Computed values

## monoclinic Bi2Te2S (P21/m, #11)
r2SCAN+rVV10 results
occupied Te 5p band centre relative to the VBM: -1.98 eV
S 3p orbital occupancy per atom: 4.6
occupied S 3p band centre relative to the VBM: -2.70 eV

## RbPbInCl6 (P-31c)
r2SCAN+rVV10 results
occupied In 5s band centre relative to the VBM: -6.21 eV
In 5p orbital occupancy per atom: 1.4
Cl 3p orbital occupancy per atom: 5.5
occupied Cl 3p band centre relative to the VBM: -1.55 eV

## orthorhombic PtIn10S10 (Pbam, #55)
r2SCAN+rVV10 results
occupied S 3p band centre relative to the VBM: -2.65 eV

## monoclinic RbLuGeS3 (P21/m, #11)
r2SCAN+rVV10 results
occupied Ge 4s band centre relative to the VBM: -7.32 eV
Ge 4p orbital occupancy per atom: 2.1
S 3p orbital occupancy per atom: 4.7
occupied S 3p band centre relative to the VBM: -2.67 eV